According to r2SCAN+U+rVV10, HoCoFeCl7 [C2/m] (remark: 4f moments left out; the magnetic order is undecided) has a magnetic moment of 0.00 μB per atom.

According to r2SCAN, the yttrium molybdenum nitride Y3MoN5 [Pbcn, No. 60] has a magnetic moment of 0.00 μB per atom.

At the r2SCAN+rVV10 level, the bismuth scandium oxide BiScO2 [Fmm2, No. 42] shows a magnetic moment of 0.00 μB per atom.

According to r2SCAN+U, the potassium nickel aluminum oxide K2NiAlO4 [I-4, No. 82] has a magnetic moment of 0.38 μB per atom.

According to r2SCAN+rVV10, CuC8 [Pmmm] has a magnetic moment of 0.00 μB per atom.

According to r2SCAN, WNi [I41/amd] has a magnetic moment of 0.47 μB per atom.

According to r2SCAN, the silver aluminum germanide Ag3AlGe2 [P6_3/mmc, No. 194] has a magnetic moment of 0.00 μB per atom.

According to r2SCAN+rVV10, MoAgPO4F2 [P-1, No. 2] (remark: the magnetic order is undecided) has a magnetic moment of 0.07 μB per atom.

At the r2SCAN+rVV10 level, SiTeO5 [C2] shows a magnetic moment of 0.00 μB per atom.

At the r2SCAN level, the strontium niobium molybdenum oxide Sr2NbMoO6 [P4/mbm, No. 127] shows a magnetic moment of 0.00 μB per atom.

According to r2SCAN+U, MnFe6In3GaTiO18 [P3] (remark: the magnetic order is undecided) has a magnetic moment of 0.17 μB per atom.

According to r2SCAN, the sodium iridium oxide Na4Ir3O8 [P4_132, No. 213] (remark: the magnetic order is undecided) has a magnetic moment of 0.00 μB per atom.